{"formula": "Hf₄SnSrBa₂O₁₂", "sg": "I4/mmm, No. 139", "xc": "GGA-PBEsol", "remark": "doubtful: it includes the strain energy of another functional's geometry", "energy of mixing from BaSrHf2O6 and BaSnHf2O6 in the P4/mmm structure [meV/atom]": -0.827}